First-principles data

GaAl5As5P (No. 8) | r2SCAN (remark: doubtful: it includes the strain energy of another functional's geometry) | enthalpy of mixing ΔH_mix from the C2/m end members GaAl5As6 and GaAl5P6: 1.714 meV per atom